DFT results

Q: What does ωB97M-V//r2SCAN+rVV10 give for the reaction O-H* + RuO4 → O-RuO3(OH)* on a-SiO2 (4.1 OH/nm²) (cell footprint 1.45 nm²) (remark: r2SCAN+rVV10 missed its lab check on barriers; its electronic state is in doubt; one patch of a glass that a learned potential made; the slab has a lower form)?
A: The activation energy from the adsorbed state is 1.59 eV and the ETS relative to the separated reactants is 0.97 eV.

Task: estimate the ωB97M-V//r2SCAN+rVV10 result for the reaction NH2* + aniline → NHPh* + NH3 on Si(100)-(2×1), with one NH2 and one H on each dimer, and every NH2 on the same side of the row (1.18 nm² cell) (remark: r2SCAN+rVV10 missed its lab check on barriers).
Answer: activation energy from the adsorbed state 1.64 eV and ETS relative to the separated reactants 0.96 eV